MgV2O2F8 (C2/m), 2D slab, 3 layers by HSE06+D3(BJ) -> calculated band gap 5.4 eV
MgPt2Al (I4/mmm), (100)-oriented surface, 8.2 Å film by vdW-DF-cx -> calculated band gap 0.0 eV
BaCu2Sb2 (P4/nmm), (100)-oriented surface, 4.6 Å film by r2SCAN+SOC -> calculated band gap 0.0 eV
Au2Al (Fm-3m), (110) surface, 12.7 Å film by r2SCAN -> calculated band gap 0.0 eV [measured: bulk Au2Al (phase not stated): band gap 0 eV (metallic, no gap)]
BaTiPt (P4/nmm), (100)-oriented surface, 11.3 Å film by r2SCAN -> calculated band gap 0.0 eV
BaSrZn2Sn2 (P-3m1), (11-20)-oriented surface, 9.2 Å film by r2SCAN (remark: doubtful: the gap is so narrow that the bands may be crossed or inverted) -> calculated band gap 0.1 eV
Cr2PdTe6 (P-31m), 2D slab, 2 layers by vdW-DF-C09 -> calculated band gap 0.0 eV
BSi2P (I-42d), (110)-oriented surface, 8.8 Å film by vdW-DF3-opt2 -> calculated band gap 0.0 eV
Ga6Al4As3NP6 (C2) by HSE06 -> calculated band gap 1.8 eV
ZrPdSi (P-62m) by HSE06 -> calculated band gap 0.0 eV
scheelite-type rubidium perrhenate, (001)-oriented surface, 13.0 Å film by r2SCAN -> calculated band gap 4.7 eV
Ti2NbB4 (Immm) by HSE12+SOC -> calculated band gap 0.0 eV
ScHfAg (Pnma) by HISS -> calculated band gap 0.0 eV
Pd5Zn4Al (P4/mmm), (110) surface, 8.8 Å film by HSE12s -> calculated band gap 0.0 eV
Ti (P6/mmm) by LAK -> calculated band gap 0.0 eV [measured: Ti (hexagonal): band gap 0 eV (a metal, no gap)]
HgGaSbTe (R3m), (11-20)-oriented surface, 6.6 Å film by LDA -> calculated band gap 0.3 eV